DFT results

[r²SCAN] zirconium disilicide (No. 63), Pd-on-Zr substitution: Bader charge of Pd = -0.82 e, magnetic moment of Pd = 0 μB, relaxation volume = 0.5 Å³, shortest Pd-Si distance = 2.31 Å
[LAK on r2SCAN geometries] amorphous In-Ga-Zn oxide (In:Ga:Zn = 3:2:1), O atom (bonded to 3 In and 1 Zn; 2.72 Å from the defect) at an O vacancy with one H 3.5 Å away (charge -1; as H on metal; the missing O was bonded to 1 Ga and 3 Zn; the metals nearest to the vacant site are Zn at 1.5 Å, Ga at 1.7 Å, Zn at 2.0 Å, In at 3.3 Å and Ga at 3.5 Å) (remark: such values missed their lab check; a learned potential made the glass; metals trap two of the electrons, and in HSE06 such forms are almost never as stable as charge +1): quadrupole coupling C_Q of ¹⁷O = -2.73 MHz
[r²SCAN] AlTiN2 (No. 141), V_Ti–Br complex, Br next to 6 N and 3 Ti and 1 Al, one Al atom moved from its own site to a site of Ti: vibrational energy ħω of Br in the fixed host (lowest of three modes) = 29 meV, vibrational energy ħω of Br in the fixed host (middle of three modes) = 30 meV, vibrational energy ħω of Br in the fixed host (highest of three modes) = 36 meV
[r2SCAN+rVV10//rev-vdW-DF2] the reaction Ni(CH2CHCH2)(Cp)* → Ni(cyclo[CCHCHCHCH])(CH2CHCH2)* + H* on Ni/Si-terminated NiSi(111) precovered with 5.2 Cl per nm², 1.16 nm² cell (remark: the same calculation in rev-vdW-DF2 missed its lab check on clean surfaces' barriers; the layer rearranges into a higher form than its reference, and a lower one may exist; the search may have missed a lower arrangement of the layer): activation barrier from the adsorbed reactant = 1.12 eV, energy of the transition state relative to the gas-phase reactant = 0.39 eV
[r2SCAN+rVV10] diamond(100)-(2×1), with one H on each dimer atom, after replacing 1.0 H per nm² by F, reaction H(surface) + HF(g) → F(surface) + H2(g), 1.01 nm² cell (remark: this method missed its lab check on metals): mean reaction energy (from zero up to this coverage) = 0.64 eV
[ωB97X-D3(BJ)] vapor-phase conversion of Ti(CH3)Cl3 and OH into Ti(CH2)Cl3 and H2O by an abstraction mechanism: C-H distance (reacting bond in the first reactant) = 1.10 Å, C-H Mayer bond order (reacting bond in the first reactant) = 0.91, Hirshfeld charge on the Ti in the first reactant = 0.45 e, Hirshfeld charge on the C in the first reactant = -0.24 e
[LC-ωPBE-D3(BJ)/SMD//B3LYP-D4 with no outer waters] Ru(C2H3O2)(H2O)5+ + C2H3O2- = Ru(C2H3O2)2(H2O)4 + H2O (aqueous), ligand, in any protonation state: acetate (remark: the same calculation in ωB97M-V/SMD missed its lab check; the method's mean absolute error on like measurements is 10.4 log units): log10 of the binding constant at 25 °C = 8.0
[PBEsol] rocksalt zirconium nitride, Pt–vacancy pair moving on the Zr sublattice, path: the lowest for long-range travel (remark: not checked against measurements): lowest principal value of the saddle's elastic dipole less the ground state's orientation average (positive if it expands the crystal) = -3.0 eV, middle principal value of the saddle's elastic dipole less the ground state's orientation average (positive if it expands the crystal) = 5.0 eV, highest principal value of the saddle's elastic dipole less the ground state's orientation average (positive if it expands the crystal) = 15.8 eV
[harmonic transition-state theory on rev-vdW-DF2] CH3CHCHC* → CH2CHCHC* + H* on Co(0001) (remark: this method missed its lab check on barriers): log10 of the forward rate constant in s⁻¹ (200 °C) = 9.8, log10 of the forward rate constant in s⁻¹ (300 °C) = 10.3, log10 of the forward rate constant in s⁻¹ (400 °C) = 10.6, log10 of the backward rate constant in s⁻¹ (300 °C, per site at unit coverages) = 7.4
[r2SCAN+rVV10] amorphous GeSe, reaction Ge-Ge + HF → Ge-F + H-Ge of one molecule with one Ge-Ge bond, at one 2.5 Å bond picked for a low product, with the attacked Ge bonded to 3 Se and 1 Ge, and the leaving Ge to 4 Ge at angles of 82°, 107° and 112° to the bond, with the molecule beside it, before it reacts (remark: a learned potential made the glass): Bader charge of the attacked Ge = 0.76 e, Bader charge of the leaving Ge = 0.11 e, Bader charge of the molecule's F = -0.80 e, Bader charge of the transferred H = 0.65 e
[HSE06] O-vacancy defect near the interface of an amorphous Y2O3 film on amorphous SiO2, 2.7 Å into the amorphous Y2O3 from interface 1, at a site bonded to 4 Y (remark: one site in one model; the glass itself may hold the carrier; not converged with the cell's size; this method missed its lab check; includes rebonding): vertical level above valence band of amorphous Y2O3 (charge -1 to -2) = 5.73 eV, relaxation energy after the vertical transition (charge -1 to -2) = 0.71 eV, vertical level above valence band of amorphous Y2O3 (charge -2 to -1) = 4.28 eV, relaxation energy after the vertical transition (charge -2 to -1) = 0.74 eV, mass-weighted displacement ΔQ between the charge states (-1/-2) = 6.3 amu^½ Å
[r²SCAN] interstitial Na near the interface of Si4O5N2 on Si(001), 1.4 Å into the amorphous Si4O5N2 from interface 2, bonded to 6 O at charge +1, Fermi level at the VBM of Si, against bcc Na (remark: one site in one model; not checked against measurements): formation energy (charge +1) = -0.81 eV
[PBEsol ΔSCF on r2SCAN+rVV10 geometries] bare GaAs(110), surface Ga atom (bonded to 3 As, and to Cl of the adsorbate; 0.4 Å below the adsorbate-free surface's top heavy atom) beside intact adsorbed AlMe2Cl, coverage 0.74 per nm² (remark: its lab check passed, but had no case like this; its calibration, in a metal, may not carry over): core-level Ga 2p3/2 binding energy (from the vacuum level of the adsorbate-free surface, calibrated to one measured line) = 1121.78 eV
[r2SCAN+rVV10] RuAl(110) with 4.0 Cl per square nanometre adsorbed on its terrace, etch step *RuCl2 + *Cl → RuCl3(g) (the Ru is an adatom, and takes Cl from the terrace), 1.00 nm² cell (remark: not checked against measurements; r2SCAN+rVV10's magnetism here may be an artefact): reaction energy (to the adsorbed products, before desorption) = 0.87 eV, reaction energy (to the adsorbed product in its lowest form found) = 0.51 eV
[r2SCAN+rVV10//rev-vdW-DF2] atomic O on Cp-precovered Ir(111) (1.2 Cp/nm²), 1.61 nm² cell (remark: the same calculation in rev-vdW-DF2 missed its lab check on clean surfaces; the clean surface's cell may differ in width): change in adsorption energy from the clean surface (positive if weaker) = 0.03 eV
[PBEsol on r2SCAN geometries] molybdenum monocarbide (No. 187), Ni diffusion via vacancies, on Mo's site, paired with a vacancy of Mo, rich limits set by the pure elements or spontaneous vacancies, ignoring other compounds (remark: the same calculation in r2SCAN missed its lab check; diffusion in real samples may be far faster): activation energy of diffusion with equilibrium vacancies (Mo-rich) = 8.84 eV, activation energy of diffusion with equilibrium vacancies (C-rich) = 8.39 eV
[HSE06-D3(BJ)//r2SCAN+rVV10] H-terminated Si(110) (one H per surface Si atom), etch step H(g) → H (on the site's neighbour Si), with the surface's Si-Si parted (the first reaction of H• near the Si-Si chain bond of (*Si)(*SiH)2SiH), 1.25 nm² cell (remark: not checked against measurements): reaction energy (from the separated reactants to the product) = -0.87 eV
[r2SCAN on HSE06 geometries] MgO (Fm-3m), Cr on Mg's site, charge +2, spin 1, about C2h symmetry, nucleus: Mg with 6 O at 2.06 to 2.14 Å, 3.01 Å from the atom with the most spin, mean of 8 alike: quadrupole coupling eQVzz/h of ²⁵Mg = -1.76 MHz, net spin on the atom (in its Voronoi cell) = 0.002 electrons
[PBE0-D4//rev-vdW-DF2] solid Os(C18H30)(cod) (C18H30 has SMILES CCc1c(CC)c(CC)c(CC)c(CC)c1CC), molecular crystal, space group P-1, 2 formula units per primitive cell, hypothetical packing copied from the Ru analogue (remark: the same calculation in rev-vdW-DF2 missed its lab check on differences between like compounds): static sublimation energy (no vibrations) = 122.7 kJ/mol, sublimation enthalpy at 298 K (estimated as the static energy minus 2RT) = 117.8 kJ/mol, D4 dispersion part of the static sublimation energy = 147.7 kJ/mol
[LDA on PBEsol geometries] Al (Fm-3m), randomly placed W atoms on Al sites, 5.8 per 100 lattice sites: density of states at the Fermi level = 0.41 states/(eV atom)
[r²SCAN] silicon carbide (No. 216), boron on the carbon sublattice at the Si-core 90° Shockley partial dislocation, Burgers vector 1/6⟨112⟩, line along ⟨110⟩, glide plane (111), core structure: glide set, with the double-period reconstruction, one defect per 12.3 Å of line: distance from B to its nearest atom (in the bulk, charge -1) = 1.91 Å, Löwdin charge of B (in the bulk, charge -1) = -1.14 e
[PBEsol] ideal, defect-free fcc Cu, pulled normal to (117) at 0 K with the lateral lattice held and no shear, in its smallest cell, which allows no slip, tension positive: normal stress (at 33.75% strain) = 26.4 GPa, normal stress (at 34.5% strain) = 26.4 GPa, normal stress (at 36% strain) = 26.3 GPa, normal stress (at 39% strain) = 26.2 GPa, normal stress (at 42% strain) = 25.8 GPa
[HSE06] zincblende gallium phosphide, Te-on-P substitution adjacent to a Ga vacancy, charge -1, spin 1/2, about Cs symmetry, nucleus: Ga with 4 P at 2.35 to 2.38 Å, 2.35 Å from the atom with the most spin (remark: the isotropic part lacks core polarization): principal ⁶⁹Ga hyperfine value (smallest in size) = -45.2 MHz, principal ⁶⁹Ga hyperfine value (middle in size) = -47.8 MHz, principal ⁶⁹Ga hyperfine value (largest in size) = -51.0 MHz
[rev-vdW-DF2] bare rutile TiO2(110), ordered monolayer of the phosphonic acid C4H11O3P (R-PO(OH)2 → RPO3H* + H*, R = butyl, H* on a surface anion), 3.49 molecules per nm², 2 per cell (remark: this kind of calculation missed its lab check; sensitive to the slab's thickness; such changes were mostly too negative; protons moved, so the layer isn't quite the equation's product): change in work function on coating (the step in the vacuum level, with no band bending) = -1.44 eV
[HSE06 on r2SCAN geometries] amorphous Ga-Zn-O with Ga:Zn = 1:5, Zn atom (bonded to 4 O; 2.43 Å from the defect) at an O vacancy with one H 2.6 Å away (charge -1; as H on metal; the missing O was bonded to 1 Ga and 2 Zn; the metals nearest to the vacant site are Zn at 1.4 Å, Zn at 1.5 Å, Zn at 1.8 Å, Ga at 2.5 Å and Zn at 2.9 Å) (remark: such values missed their lab check; a learned potential made the glass; it may ionize in a larger cell; metals trap two of the electrons, and in HSE06 such forms are almost never as stable as charge +1; the sign means little, as η is near 1): quadrupole coupling C_Q of ⁶⁷Zn = -18.3 MHz
[r²SCAN] amorphous In-Ga-O with In:Ga = 1:1, In atom (bonded to 5 O; to 6 O without the defect; 3.68 Å from the defect) at an O vacancy with one H 3.7 Å away (charge -1; as H on metal; the missing O was bonded to 1 In and 2 Ga; the metals nearest to the vacant site are In at 1.5 Å, In at 2.0 Å, In at 2.4 Å, In at 3.3 Å and Ga at 3.3 Å) (remark: not checked against measurements; a learned potential made the glass; it may ionize in a larger cell; metals trap two of the electrons, and in HSE06 such forms are almost never as stable as charge +1; without the cell's charged background, about 0.2 eV higher per unit of positive charge; with the core hole its sign may differ): initial-state In 1s binding-energy shift (relative to its element's mean in the defect-free film) = -0.24 eV, initial-state In 1s binding-energy shift (relative to the same atom without the defect) = -0.20 eV
[r2SCAN+rVV10//rev-vdW-DF2] reaction Ti(CH2)(CH3)Cp2* → Ti(CH3)Cp2* + CH2* on Si/Ti-terminated C54-TiSi2(131) (axes a < b < c) (remark: this method puts whole depositions too far uphill; an adsorbate's ring lies on the surface, and has nearly left its metal): reaction energy (each species adsorbed separately) = -1.15 eV
[r²SCAN] amorphous In-Ga-O with In:Ga = 3:1, O atom (bonded to 2 In and 1 Ga; 4.00 Å from the defect) at interstitial H (charge +1; as a hydroxyl; nearest metals Ga at 2.4 Å, In at 2.6 Å, In at 2.7 Å, In at 2.9 Å and In at 3.1 Å) (remark: such values missed their lab check; a learned potential made the glass): quadrupole coupling C_Q of ¹⁷O = 3.46 MHz, field-gradient asymmetry η = 0.61
[HSE06] zincblende gallium antimonide (No. 216), Ga-on-Sb antisite adjacent to a Ga-on-Sb antisite, in its lowest form at each charge (remark: the pair may not be bound; not checked against measurements): transition level above valence band (-2/-3) = 0.66 eV
[PBEsol on r2SCAN+rVV10 geometries] zero-bias MIM junction of FE Hf0.5Zr0.5O2(001) (Pca2_1) with Mo(110) on both sides, 8 cation planes thick, ordered alloy, bcc Mo strained to fit the film, abrupt single-domain model, polarization counted from cubic fluorite, with 1/2 O added for each outermost cation at its top interface (remark: not checked against measurements; such voltages were far off in lab checks, mostly with the wrong sign): built-in voltage (top electron barrier minus bottom, at zero displacement field) = -0.06 V
[rev-vdW-DF2] reaction Al(CH3CH(CH2)CH3)2(dmap)* → Al(CH3CH(CH2)CH3)2* + dmap* on Al-terminated NiAl(100), dmap: 1-dimethylamino-2-propoxide (remark: this method puts whole depositions too far uphill): reaction energy (each species adsorbed separately) = -0.09 eV
[harmonic transition-state theory on optB88-vdW//rev-vdW-DF2] CH3CH2CH2CH* → CH3CH2CH2C* + H* on Rh(100) (remark: the same calculation in rev-vdW-DF2 missed its lab check on barriers): log10 of the forward rate constant in s⁻¹ (200 °C) = 12.8, log10 of the forward rate constant in s⁻¹ (300 °C) = 12.9, log10 of the forward rate constant in s⁻¹ (400 °C) = 12.9, log10 of the backward rate constant in s⁻¹ (300 °C, per site at unit coverages) = 5.3